Simulation summary

compound; space group; theory; remark; E_mix (ref. BiRuO3 and TiRuO3, both R3c) [meV atom⁻¹]
TiBiRu2O6; R3; rev-vdW-DF2+U; doubtful: it includes the strain energy of another functional's geometry; 93.23